First-principles data

compound; symmetry; method; specific surface energy [J m⁻²]
Ag₈Hg₄Sn₃TcSe₁₆(021) slab; Cm; r²SCAN+rVV10; 0.28